Simulation summary

| formula | symmetry | method | result |
|---|---|---|---|
| Cd2MgTeO6 | P2_1/c, No. 14 | DFT-r2SCAN | 2p-projected electron count per O site in the occupied bands 5.2; occupied O 2p band center relative to the valence band maximum -2.28 eV |
| ZnCa3Sr4 | P4/mmm, No. 123 | DFT-r2SCAN | DOS(E_F) 1.17 per eV per atom |